Simulation summary

the surface reaction SiH2N(CH3)2* → SiHN(CH3)2* + H* on the Ni-terminated δ-Ni2Si(100) surface (axes b < a < c) was studied in optB88-vdW//rev-vdW-DF2 (remark: the same calculation in rev-vdW-DF2 missed its lab check), where its barrier height from the adsorbed reactant to the transition state equals 0.27 eV.
Within optB88-vdW//rev-vdW-DF2, an adlayer of atomic O on Cu(111) (0.9 nm² cell) (remark: the surface itself rearranges; at best metastable in rev-vdW-DF2) is found to have a mean formation energy per adsorbate at 8.9 per nm², against O2(g) of -1.59 eV.
The reaction C6H6N* + H* → aniline at a full inhibitor layer of aniline (bound by aniline + OH* → C6H6N* + H2O; 2.7 per nm²) on amorphous MoO3 with an OH density of 4.1 nm⁻², as a model of native Mo oxide (1.46 nm² supercell) was studied in transition-state theory on HSE06-D3(BJ)//r²SCAN+rVV10 (remark: r2SCAN+rVV10 missed its lab check on layers' densities and losses; from a constrained structure, not a true saddle; one patch of a glass that a learned potential made; with estimated vibrations), where its Arrhenius activation energy in the forward direction at 250 °C equals 0.92 eV and its common logarithm of the forward-reaction rate coefficient in s⁻¹ at 250 °C equals 4.6.
A Ti–vacancy defect pair (TiSi–VN) in beta-silicon nitride (charge 0, spin 1/2, on the N site with 3 Si at a mean 1.73 Å, about Cs symmetry, nucleus: Si with 4 N at 1.70 to 1.75 Å, 2.96 Å from the atom with the most spin, mean of 2 alike) was studied in HSE06 (remark: the isotropic part lacks core polarization), where its ²⁹Si principal hyperfine coupling constant (smallest in magnitude) equals -13.6 MHz, its middle principal silicon-29 HFC value by magnitude equals -14.1 MHz and its ²⁹Si principal hyperfine coupling constant of largest magnitude equals -16.5 MHz.